A neutral H interstitial (H_i) in LiTcF6 (lithium technetium fluoride) (space group Fm-3m, No. 225) (periodic cell with 32 atoms) was studied in r²SCAN-L, where its average DOS within approximately ±0.4 eV of the Fermi level equals 0.977 states/eV per atom.
Within r2SCAN meta-GGA, a Li-for-Pd substitution (LiPd) in intermetallic MgPtPd2 (space group P4/mmm, No. 123) (1 of 16 replaced) is found to have an average DOS within approximately ±0.4 eV of the Fermi level of 0.700 states/eV per atom.
Neutral antisite Au on the Cd sublattice (AuCd) in Cs2AuCdO (cesium gold cadmium oxide) (space group P-1, No. 2) (periodic cell with 30 atoms) was studied in HSEsol, where its average DOS within approximately ±0.4 eV of the Fermi level equals 0.115 states/eV per atom.
Within DFT (PBEsol), Hf4NbC2N3 (space group Cm) is found to have an average DOS within approximately ±0.4 eV of the Fermi level of 0.284 states/eV per atom.
A Sn-for-Bi substitution (SnBi) in intermetallic Cs3Bi2 (space group C2/c, No. 15) (25% Sn doping) was studied in LAK, where its average DOS within approximately ±0.4 eV of the Fermi level equals 0.830 states/eV per atom.
Within DFT (PBEsol), intermetallic Mg3Zn2 (space group C2/m, No. 12) is found to have an average DOS within approximately ±0.4 eV of the Fermi level of 0.309 states/eV per atom.
Within vdW-DF3-opt1, a neutral In-on-Bi antisite (site 1 of 2) in Ni2InBi (space group P-6m2) (36-atom cell) is found to have an average DOS within approximately ±0.4 eV of the Fermi level of 0.652 states/eV per atom.
An Au-for-Pt substitution (AuPt) in intermetallic TiCo2Pt (space group P4/mmm, No. 123) (25% Au doping) was studied in rVV10, where its average DOS within approximately ±0.4 eV of the Fermi level equals 0.896 states/eV per atom, its spin polarisation of the electronic states near the Fermi level equals -49.62 %, its net magnetic moment of the simulation cell (spin only) equals 6.3 Bohr magnetons and its maximum atom-resolved spin moment equals 0.990 Bohr magnetons.